First-principles data

GaAlN2 (R3m), (11-20) surface, 4.7 Å film / PBE / valence band maximum below the vacuum level 5.37 eV
ordered PbS$_{0.6}$Se$_{0.2}$Te$_{0.2}$ (R3m, rhombohedral) / HSEsol / calculated bandgap 0.66 eV
CaLaAlO4 (I4mm), (100) surface, 5.6 Å film / r2SCAN / calculated bandgap 2.46 eV
ordered CdTe$_{0.25}$S$_{0.25}$Se$_{0.5}$ (Pm, monoclinic) / Stillinger-Weber (force field) / Cd$_2$SSe–Cd$_2$TeSe mixing energy (R3m endmembers as reference) 10.36 meV per atom
(100)-oriented ordered In$_{0.5}$Ga$_{0.5}$S surface (Pmn2$_1$, orthorhombic), d$_{slab}$ = 3.8 Å / LAK (remark: doubtful: it includes the strain energy of another functional's geometry) / surface energy per unit area 0.16 J/m²
PdNiGe2 (Pmn21) / PET-OMat-S (machine-learned potential) / mean atomic volume 15.2 Å³ per atom
(11-20)-oriented C$_2$Si surface (P3m1, trigonal), d$_{slab}$ = 8.8 Å / HSE03 (remark: doubtful: the step to a band edge, which was taken from another method's bands, may not hold here) / calculated E$_g$ (direct) 0.458 eV
NiPt (P-6m2), (11-20) surface, 9.5 Å film / MACE-MPA-0 (machine-learned potential) / surface energy per unit area 1.92 J/m²
MnTe (P63/mmc), Al substituting for Mn, 1 in 18 / MACE-MPA-0 (machine-learned potential) / ΔE$_{sub}$ -0.07 eV
ordered Hf$_{0.25}$Ti$_{0.25}$Zr$_{0.5}$O$_2$ (C222, orthorhombic), Sb-for-Zr substitution, 1-in-6 replacement / LDA (remark: doubtful: it includes the strain energy of another functional's geometry) / ΔE$_{sub}$ 7.27 eV
H2CdO2 (P-3m1), neutral Cd vacancy, 30-atom cell / PBE+D3(BJ) / total magnetization of the cell 1.998 μ_B / highest spin magnetic moment among all atomic sites 0.246 μ_B
(100)-oriented ThGeTe surface (I4/mmm, tetragonal), d$_{slab}$ = 4.2 Å / r²SCAN+SOC (remark: doubtful: the cells may differ in a second way, such as a distortion that only some of them made, so their differences needn't come from the stated change) / work function 4.89 eV